Computed values

LiCoPO4 (C2/c), neutral P-on-Co antisite, 42-atom cell; r2SCAN; mean outward relaxation of the nearest neighbours around the defect 0.022 angstrom; greatest distance moved by any host atom 0.459 angstrom
Mn3Co2Pt2Ni5 (Pm), neutral Co-on-Mn antisite (next to 4 Co, 4 Ni and 4 Pt), 24-atom cell; r2SCAN; mean outward relaxation of the nearest neighbours around the defect -0.034 angstrom; greatest distance moved by any host atom 0.063 angstrom
tetragonal ZnPdNbTi (No. 99), neutral Pd-site vacancy, 32 atoms per supercell; r2SCAN; mean outward relaxation of the nearest neighbours around the defect -0.040 angstrom; greatest distance moved by any host atom 0.123 angstrom
YPd7 (Fm-3m), neutral Y vacancy, 32-atom cell; r2SCAN; mean outward relaxation of the nearest neighbours around the defect -0.078 angstrom; greatest distance moved by any host atom 0.078 angstrom
trigonal ZrHf₂SiC₄ (No. 156), neutral Hf-site vacancy (site 2 of 2), 32 atoms per supercell; HSE06; mean outward relaxation of the nearest neighbours around the defect 0.273 angstrom; greatest distance moved by any host atom 0.798 angstrom
trigonal Sn₃Ge₂Se₁₀ (No. 164), neutral Ge-on-Se antisite (site 5 of 5), 45 atoms per supercell; rVV10; mean outward relaxation of the nearest neighbours around the defect 0.045 angstrom; greatest distance moved by any host atom 0.238 angstrom
triclinic GaIn₆P₄As₃ (No. 1), neutral In-site vacancy (site 1 of 6), 28 atoms per supercell; r2SCAN; mean outward relaxation of the nearest neighbours around the defect -0.718 angstrom; greatest distance moved by any host atom 2.439 angstrom
monoclinic NiPt₂HfSi₄ (No. 6), neutral Pt-site vacancy (10-fold site), 32 atoms per supercell; PBEsol; mean outward relaxation of the nearest neighbours around the defect -0.080 angstrom; greatest distance moved by any host atom 0.926 angstrom